Simulation summary

At the HISS level, a defect pair of an O-site vacancy and Hf replacing In in cubic indium(III) oxide (In site type: 6 × O at mean 2.19 Å, spin polarization 1 μB at q = +2 and 0 μB at q = +1) (remark: the pair isn't bound at some charges; such values missed their lab check) shows a reorganization energy in charge state +2, from the optimized geometry of charge state +1 of 0.99 eV, a Huang–Rhys factor for lattice relaxation after the charge-state change +1 → +2, evaluated in charge state +2 of 44, an effective vibrational energy ħΩ of the charge +2 state along the +2/+1 configuration coordinate of 19 meV and an effective vibrational energy ħΩ of the charge +1 state along the +2/+1 configuration coordinate of 19 meV.

According to r²SCAN, C replacing La in hexagonal lanthana [P-3m1] (N↑ − N↓ equivalent to 0 μB at q = +1 and 1 μB at q = 0) (remark: one charge is never the lowest (negative U); from an extrapolated curve; such values missed their lab check) has a reorganization energy in charge state 0, from the optimized geometry of charge state +1 of 0.95 eV and a Huang–Rhys factor for lattice relaxation after the charge-state change +1 → 0, evaluated in charge state 0 of 32.

According to HISS, C replacing O in monoclinic zirconium dioxide (O site, CN = 4 (Zr), d_avg = 2.21 Å, M = 0 μB (q = 0), 1 μB (q = -1), metastable at q = 0) (remark: one charge is never the lowest (negative U); a lower electronic state was found; from an extrapolated curve; such values missed their lab check) has a reorganization energy in charge state -1, from the optimized geometry of charge state 0 of 4.27 eV.

At the HISS level, Ca on Ga's site next to Cd on Ga's site in wurtzite GaN [P63mc] (net spin 1 μB at charge +1 and 0 μB at charge 0) (remark: the spin is unsure; may be a broken-symmetry spin state; such values missed their lab check) shows a reorganization energy in charge state +1, from the optimized geometry of charge state 0 of 0.47 eV, a Huang–Rhys factor for lattice relaxation after the charge-state change 0 → +1, evaluated in charge state +1 of 12, an effective vibrational energy ħΩ of the charge +1 state along the +1/0 configuration coordinate of 32 meV, a reorganization energy in charge state 0, from the optimized geometry of charge state +1 of 0.63 eV, a Huang–Rhys factor for lattice relaxation after the charge-state change +1 → 0, evaluated in charge state 0 of 14 and an effective vibrational energy ħΩ of the charge 0 state along the +1/0 configuration coordinate of 38 meV.

At the HISS level, Si on Hf's site next to W on Hf's site in monoclinic HfO2 [P21/c] (net spin 1 μB at charge -1 and 2 μB at charge -2, in a metastable form at charge -1) (remark: may be a broken-symmetry spin state; a lower electronic state was found; such values missed their lab check) shows a reorganization energy in charge state -1, from the optimized geometry of charge state -2 of 1.41 eV, a Huang–Rhys factor for lattice relaxation after the charge-state change -2 → -1, evaluated in charge state -1 of 37, an effective vibrational energy ħΩ of the charge -1 state along the -1/-2 configuration coordinate of 33 meV, a reorganization energy in charge state -2, from the optimized geometry of charge state -1 of 1.56 eV, a Huang–Rhys factor for lattice relaxation after the charge-state change -1 → -2, evaluated in charge state -2 of 50 and an effective vibrational energy ħΩ of the charge -2 state along the -1/-2 configuration coordinate of 27 meV.

At the r²SCAN level, a defect pair of Na in an interstitial position and Ge replacing Si in alpha-quartz silica (M_tot = 0 μ_B at q = +1, M_tot = 1 μ_B at q = 0, metastable state at q = 0) (remark: one charge is never the lowest (negative U); such values missed their lab check) shows a reorganization energy in charge state +1, from the optimized geometry of charge state 0 of 2.44 eV, a Huang–Rhys factor for lattice relaxation after the charge-state change 0 → +1, evaluated in charge state +1 of 82, an effective vibrational energy ħΩ of the charge +1 state along the +1/0 configuration coordinate of 27 meV, an effective vibrational energy ħΩ of the charge 0 state along the +1/0 configuration coordinate of 29 meV and an emission linewidth at 0 K for hole capture by the 0 charge state of 0.70 eV.

According to HISS, P on Si's site next to a vacancy of Ge in zinc-blende SiGe [F-43m] (an ordered alloy, net spin 0 μB at charge -1 and 1 μB at charge -2) (remark: the same atoms are lower as another defect; a lower electronic state was found; such values missed their lab check) has a reorganization energy in charge state -1, from the optimized geometry of charge state -2 of 0.26 eV, a Huang–Rhys factor for lattice relaxation after the charge-state change -2 → -1, evaluated in charge state -1 of 18, an effective vibrational energy ħΩ of the charge -1 state along the -1/-2 configuration coordinate of 14 meV, a reorganization energy in charge state -2, from the optimized geometry of charge state -1 of 0.15 eV, a Huang–Rhys factor for lattice relaxation after the charge-state change -1 → -2, evaluated in charge state -2 of 16 and an effective vibrational energy ħΩ of the charge -2 state along the -1/-2 configuration coordinate of 10 meV.

At the DD-r²SCAN level, C replacing Al in wurtzite aluminum nitride [P63mc] (N↑ − N↓ equivalent to 1 μB at q = +2 and 0 μB at q = +1) (remark: such values missed their lab check) shows a reorganization energy in charge state +1, from the optimized geometry of charge state +2 of 1.34 eV.

According to HSE, a defect pair of O in an interstitial position and substitutional Pt in diamond cubic silicon (N↑ − N↓ equivalent to 0 μB at q = 0 and 1 μB at q = -1) (remark: such values missed their lab check) has a reorganization energy in charge state 0, from the optimized geometry of charge state -1 of 0.12 eV, a Huang–Rhys factor for lattice relaxation after the charge-state change -1 → 0, evaluated in charge state 0 of 6.0, an effective vibrational energy ħΩ of the charge 0 state along the 0/-1 configuration coordinate of 20 meV, a reorganization energy in charge state -1, from the optimized geometry of charge state 0 of 0.12 eV, a Huang–Rhys factor for lattice relaxation after the charge-state change 0 → -1, evaluated in charge state -1 of 5.9 and an effective vibrational energy ħΩ of the charge -1 state along the 0/-1 configuration coordinate of 20 meV.

According to DD-r²SCAN, Cu replacing Zn in zinc blende ZnS (N↑ − N↓ equivalent to 1 μB at q = 0 and 0 μB at q = -1) (remark: such values missed their lab check) has a reorganization energy in charge state 0, from the optimized geometry of charge state -1 of 0.26 eV, a Huang–Rhys factor for lattice relaxation after the charge-state change -1 → 0, evaluated in charge state 0 of 11, an effective vibrational energy ħΩ of the charge 0 state along the 0/-1 configuration coordinate of 18 meV, a reorganization energy in charge state -1, from the optimized geometry of charge state 0 of 0.27 eV, a Huang–Rhys factor for lattice relaxation after the charge-state change 0 → -1, evaluated in charge state -1 of 12 and an effective vibrational energy ħΩ of the charge -1 state along the 0/-1 configuration coordinate of 19 meV.

At the DD-r²SCAN level, Mg on Si's site next to Mg on Si's site in 4H-SiC [P63mc] (on the hexagonal site of Si and the quasi-cubic site of Si, net spin 5 μB at charge +1 and 4 μB at charge 0, in a metastable form at charge 0) (remark: the spin is unsure; such values missed their lab check) shows a reorganization energy in charge state +1, from the optimized geometry of charge state 0 of 0.29 eV, a Huang–Rhys factor for lattice relaxation after the charge-state change 0 → +1, evaluated in charge state +1 of 4.1, an effective vibrational energy ħΩ of the charge +1 state along the +1/0 configuration coordinate of 58 meV, a reorganization energy in charge state 0, from the optimized geometry of charge state +1 of 0.29 eV, a Huang–Rhys factor for lattice relaxation after the charge-state change +1 → 0, evaluated in charge state 0 of 3.9 and an effective vibrational energy ħΩ of the charge 0 state along the +1/0 configuration coordinate of 64 meV.

According to r²SCAN, Ru on Ga's site in CuAu-I ordered InGaAs2 [P-4m2] (net spin 0 μB at charge +1 and 1 μB at charge 0) (remark: one charge would lose its carrier to a band; such values missed their lab check) has a reorganization energy in charge state +1, from the optimized geometry of charge state 0 of 0.15 eV, a Huang–Rhys factor for lattice relaxation after the charge-state change 0 → +1, evaluated in charge state +1 of 12, an effective vibrational energy ħΩ of the charge +1 state along the +1/0 configuration coordinate of 11 meV, a reorganization energy in charge state 0, from the optimized geometry of charge state +1 of 0.14 eV, a Huang–Rhys factor for lattice relaxation after the charge-state change +1 → 0, evaluated in charge state 0 of 11 and an effective vibrational energy ħΩ of the charge 0 state along the +1/0 configuration coordinate of 11 meV.

According to r²SCAN, a defect pair of H in an interstitial position and Ge replacing Si in β-silicon nitride (N↑ − N↓ equivalent to 1 μB at q = 0 and 0 μB at q = -1) (remark: it has rearranged away from the named sites; one charge is never the lowest (negative U); such values missed their lab check) has a reorganization energy in charge state 0, from the optimized geometry of charge state -1 of 0.95 eV, a Huang–Rhys factor for lattice relaxation after the charge-state change -1 → 0, evaluated in charge state 0 of 24, an effective vibrational energy ħΩ of the charge 0 state along the 0/-1 configuration coordinate of 34 meV, a reorganization energy in charge state -1, from the optimized geometry of charge state 0 of 1.11 eV, a Huang–Rhys factor for lattice relaxation after the charge-state change 0 → -1, evaluated in charge state -1 of 28 and an effective vibrational energy ħΩ of the charge -1 state along the 0/-1 configuration coordinate of 35 meV.

At the HSE level, a defect pair of a native O interstitial and Hf replacing In in InGaZnO4 (IGZO) [P2/m] (cation-ordered structure, In site coordinated by 6 O, average distance 2.19 Å, total magnetic moment 1 μB for q = 0 and 0 μB for q = -1) (remark: one charge is never the lowest (negative U); such values missed their lab check) shows a reorganization energy in charge state 0, from the optimized geometry of charge state -1 of 1.35 eV, a Huang–Rhys factor for lattice relaxation after the charge-state change -1 → 0, evaluated in charge state 0 of 39, an effective vibrational energy ħΩ of the charge 0 state along the 0/-1 configuration coordinate of 31 meV, a reorganization energy in charge state -1, from the optimized geometry of charge state 0 of 1.66 eV, a Huang–Rhys factor for lattice relaxation after the charge-state change 0 → -1, evaluated in charge state -1 of 51 and an effective vibrational energy ħΩ of the charge -1 state along the 0/-1 configuration coordinate of 30 meV.

According to HSE, Na replacing Al in corundum (aluminum oxide) (N↑ − N↓ equivalent to 2 μB at q = 0 and 1 μB at q = -1) (remark: such values missed their lab check) has a reorganization energy in charge state 0, from the optimized geometry of charge state -1 of 1.05 eV, a Huang–Rhys factor for lattice relaxation after the charge-state change -1 → 0, evaluated in charge state 0 of 15, an effective vibrational energy ħΩ of the charge 0 state along the 0/-1 configuration coordinate of 59 meV, a reorganization energy in charge state -1, from the optimized geometry of charge state 0 of 1.37 eV, a Huang–Rhys factor for lattice relaxation after the charge-state change 0 → -1, evaluated in charge state -1 of 18 and an effective vibrational energy ħΩ of the charge -1 state along the 0/-1 configuration coordinate of 67 meV.

At the HSE level, Mn replacing B in BN (boron nitride) [F-43m] (M_tot = 3 μ_B at q = +1, M_tot = 4 μ_B at q = 0, metastable state at q = +1) (remark: such values missed their lab check) shows a reorganization energy in charge state +1, from the optimized geometry of charge state 0 of 0.56 eV, a Huang–Rhys factor for lattice relaxation after the charge-state change 0 → +1, evaluated in charge state +1 of 7.4, an effective vibrational energy ħΩ of the charge +1 state along the +1/0 configuration coordinate of 63 meV, a reorganization energy in charge state 0, from the optimized geometry of charge state +1 of 0.59 eV, a Huang–Rhys factor for lattice relaxation after the charge-state change +1 → 0, evaluated in charge state 0 of 7.5 and an effective vibrational energy ħΩ of the charge 0 state along the +1/0 configuration coordinate of 67 meV.